First-principles data

Q: What does DFT-PBEsol give for CdZnSSe (P3m1, No. 156) (under uniaxial strain of -1.6% in the [0001] direction)?
A: The lowest zone-center optical phonon frequency (negative if imaginary) is 40.45 cm-1.

Q: What does PET-OMat-S (machine-learned potential) give for Cd3SSeTe (P3m1, No. 156) ((0001) plane strained biaxially by +3%)?
A: The lowest zone-center optical phonon frequency (negative if imaginary) is 28.87 cm-1.

Q: What does SevenNet-l3i5 (machine-learned potential) give for L10 NiFe ((100)-plane biaxial strain: +3%, cell clamped out of plane)?
A: The lowest zone-center optical phonon frequency (negative if imaginary) is 139.9 cm-1.

Q: What does PBE+D3(BJ) give for In2GaAlSb4 (R3m, No. 160)?
A: The lowest zone-center optical phonon frequency (negative if imaginary) is 27.97 cm-1.